First-principles data

With HSE06, we obtain for LaTa₂Ir₂ (I4/mmm) a lowest optical phonon at the zone centre (negative if imaginary) of 101.8 cm⁻¹.
Calculations on ZnIn₃AsTe₄ (P1) with PBEsol yield a formation energy of -0.29 eV/atom.